DFT results

tetragonal CuAl$_2$ (copper dialuminide) (I4/mcm, #140), S bound to the Cu vacancy / r²SCAN (remark: not checked against measurements) / log10 of the vacancies per host atom needed to trap half of the S (100 °C) -9.1 / log10 of the vacancies per host atom needed to trap half of the S (400 °C) -5.8 / log10 of the vacancies per host atom needed to trap half of the S (800 °C) -4.3
TiAl (P4/mmm), S trapped at a vacancy of Ti / r²SCAN (remark: not checked against measurements; run without spin, though r2SCAN would give the crystal moments) / log10 of the vacancies per host atom needed to trap half of the S (100 °C) -31.1 / log10 of the vacancies per host atom needed to trap half of the S (400 °C) -17.8 / log10 of the vacancies per host atom needed to trap half of the S (800 °C) -11.6